r2SCAN+rVV10 gives a short-circuited TaN(001)/Hf0.5Zr0.5O2(001)/TaN(001) heterostructure with Hf0.5Zr0.5O2 in the polar orthorhombic phase (Pca2_1) (8 cation planes thick, ordered alloy, rock-salt TaN strained to fit the film, abrupt single-domain model, polarization counted from cubic fluorite, at the interface that the polarization points away from) (remark: not checked against measurements; the electrode is strained by up to 6.9%; the film reconstructed here) an interfacial Zr–N contact density (Zr in the film, N in the electrode) of 1.9 per nm², a length of the shortest contact between zirconium in the film and nitrogen in the electrode of 2.34 angstrom, an avg. contact length, film Zr to electrode N of 2.34 angstrom, an interfacial Hf–Ta contact density (Hf in the film, Ta in the electrode) of 13.3 per nm², a length of the shortest contact between hafnium in the film and tantalum in the electrode of 3.20 angstrom and an avg. contact length, film Hf to electrode Ta of 3.53 angstrom.